Simulation summary

C₁₅H₁₃Br₂MnN₃ (No. 2) by r2SCAN+rVV10 -> stiffness matrix element C44 6.7 GPa, stiffness matrix element C55 4.0 GPa, stiffness matrix element C66 6.7 GPa, stiffness matrix element C14 -0.3 GPa, stiffness matrix element C15 2.5 GPa, stiffness matrix element C16 3.0 GPa
CsRbSe₃ (No. 36) by r2SCAN+rVV10 -> stiffness matrix element C11 29.2 GPa, stiffness matrix element C12 15.1 GPa, stiffness matrix element C13 10.0 GPa, stiffness matrix element C22 30.2 GPa, stiffness matrix element C23 11.0 GPa, stiffness matrix element C33 23.3 GPa
Ba3P2 (Ia-3) by r2SCAN+rVV10 -> stiffness matrix element C11 38.7 GPa, stiffness matrix element C12 23.2 GPa, stiffness matrix element C44 9.1 GPa
Eu₄Bi₃ (No. 220) by r2SCAN+rVV10 -> stiffness matrix element C11 85.1 GPa, stiffness matrix element C12 17.8 GPa, stiffness matrix element C44 20.6 GPa
Ca₂YZn₂ (No. 127) by r2SCAN -> stiffness matrix element C11 59.5 GPa, stiffness matrix element C12 32.7 GPa, stiffness matrix element C13 24.3 GPa, stiffness matrix element C33 60.1 GPa, stiffness matrix element C44 29.9 GPa, stiffness matrix element C66 17.3 GPa
Rb₂Y₂NpSe₆ (No. 12) by r2SCAN+rVV10 -> stiffness matrix element C44 16.2 GPa, stiffness matrix element C55 15.4 GPa, stiffness matrix element C66 25.6 GPa, stiffness matrix element C15 -6.7 GPa, stiffness matrix element C25 6.7 GPa, stiffness matrix element C35 -0.3 GPa
Ti₂V₃Al₃ (No. 47) by r2SCAN -> stiffness matrix element C44 96.9 GPa, stiffness matrix element C55 138 GPa, stiffness matrix element C66 123 GPa
Y₃Ni₂Si₄ (No. 12) by r2SCAN -> stiffness matrix element C44 68.5 GPa, stiffness matrix element C55 73.8 GPa, stiffness matrix element C66 67.4 GPa, stiffness matrix element C15 -20.0 GPa, stiffness matrix element C25 -9.6 GPa, stiffness matrix element C35 -24.6 GPa
Ta₂NiPt (No. 99) by r2SCAN -> stiffness matrix element C11 309 GPa, stiffness matrix element C12 212 GPa, stiffness matrix element C13 191 GPa, stiffness matrix element C33 352 GPa, stiffness matrix element C44 117 GPa, stiffness matrix element C66 136 GPa
BaScCo4P4 (P4/mmm) by r2SCAN -> stiffness matrix element C11 224 GPa, stiffness matrix element C12 32.6 GPa, stiffness matrix element C13 77.7 GPa, stiffness matrix element C33 170 GPa, stiffness matrix element C44 72.0 GPa, stiffness matrix element C66 75.9 GPa
Pr₈B₇Cl₇ (No. 2) by r2SCAN -> stiffness matrix element C11 143 GPa, stiffness matrix element C12 36.5 GPa, stiffness matrix element C13 20.0 GPa, stiffness matrix element C22 92.4 GPa, stiffness matrix element C23 23.6 GPa, stiffness matrix element C33 104 GPa
SrMgIn₂ (No. 62) by r2SCAN -> stiffness matrix element C11 62.5 GPa, stiffness matrix element C12 26.2 GPa, stiffness matrix element C13 19.0 GPa, stiffness matrix element C22 71.1 GPa, stiffness matrix element C23 28.3 GPa, stiffness matrix element C33 73.1 GPa
C₁₂H₁₆Cl₄N₂O₆Pd (No. 2) by r2SCAN+rVV10 -> stiffness matrix element C45 -1.5 GPa, stiffness matrix element C46 2.3 GPa, stiffness matrix element C56 -8.1 GPa
Bi4V2O11 (P-1) by r2SCAN -> stiffness matrix element C11 103 GPa, stiffness matrix element C12 25.0 GPa, stiffness matrix element C13 26.9 GPa, stiffness matrix element C22 114 GPa, stiffness matrix element C23 37.6 GPa, stiffness matrix element C33 111 GPa
Mg₂IrH₇ (No. 166) by r2SCAN -> stiffness matrix element C11 118 GPa, stiffness matrix element C12 33.2 GPa, stiffness matrix element C13 27.1 GPa, stiffness matrix element C33 53.0 GPa, stiffness matrix element C44 15.0 GPa, stiffness matrix element C14 -3.3 GPa
Ca3Cu3(PO4)4 (P21/c) by r2SCAN -> stiffness matrix element C44 53.7 GPa, stiffness matrix element C55 42.0 GPa, stiffness matrix element C66 33.1 GPa, stiffness matrix element C15 7.8 GPa, stiffness matrix element C25 2.3 GPa, stiffness matrix element C35 -6.5 GPa